| Crystal | Symmetry | System | Functional | Substitution energy [eV] |
|---|---|---|---|---|
| Bi1 Ga1 O2 S1 | P4mm, No. 99 | Te<sub>S</sub> center, 1-in-6 replacement | DFT-PBEsol | 1.6 |